[rVV10] NbSnS3Se (P3m1): elastic stiffness coefficient c33 = 43.17 GPa, elastic stiffness coefficient c44 = 12.23 GPa, Voigt-Reuss-Hill Poisson ratio ν_VRH = 0.251
[GGA-PBEsol] Sn3CoNi12 (P4/mmm): formation energy = -0.15 eV/atom
[PET-OMAD-S (machine-learned potential)] Ag7Al (Pmmm) (remark: without LO-TO splitting): highest phonon wavenumber at q = 0 (without LO–TO splitting) = 223 1/cm
[MACE-MPA-0 (machine-learned potential)] Mg5Y3 (I4/mmm): shear modulus (VRH average) = 24.40 GPa, aggregate Young's modulus Y (VRH) = 61.35 GPa, elastic stiffness coefficient c11 = 83.67 GPa, elastic stiffness coefficient c12 = 6.66 GPa, elastic stiffness coefficient c13 = 35.63 GPa, elastic stiffness coefficient c33 = 56.16 GPa